DFT results

HgIn2S4 (space group I-4) | r²SCAN | magnetic moment 0.00 μB/atom
tetragonal BaPt<sub>2</sub>P<sub>2</sub> (space group P4/mmm, #123) | r²SCAN | formation energy -0.86 eV/atom
α-ZrNI (space group Pmmn) | r²SCAN+rVV10 | holes' distance to the next band at their edge 0.22 eV | electrons' least distance to the next band, among the states near their edge 1.66 eV | holes' least distance to the next band, among the states near their edge 0.15 eV | distance from the electrons' edge to the other spin's 0.00 eV | distance from the holes' edge to the other spin's 0.00 eV | mean electron mass within the layers 0.31 mₑ
Y2NbRu2Os (space group P4/mmm) | GGA-PBEsol | density 10.28 g/cm³ | states at Fermi level 0.38 per eV per atom
tetragonal CaHF (calcium hydride fluoride) (space group P4<sub>2</sub>/mmc, #131) | r²SCAN+rVV10 | magnetic moment 0.00 μB/atom
rhombohedral K<sub>4</sub>BeAs<sub>2</sub> (space group R-3m, #166) | r²SCAN | formation energy -0.56 eV/atom
rhombohedral Mg<sub>5</sub>GeSb<sub>2</sub> (space group R-3m, #166) | r²SCAN+rVV10 | density 3.76 g/cm³ | energy above competing phases 4 meV/atom | cohesive energy 2.78 eV/atom
Ge3(PO4)Cl3 (space group R3) | r²SCAN+rVV10 | density 3.04 g/cm³ | energy above competing phases 58 meV/atom | cohesive energy 4.31 eV/atom